Computed values

Ca9Pd [P6_3/mcm] by r2SCAN meta-GGA -> atomic volume 40.2 A^3/atom
V2RuSi [F-43m] by r2SCAN meta-GGA -> atomic volume 13.0 A^3/atom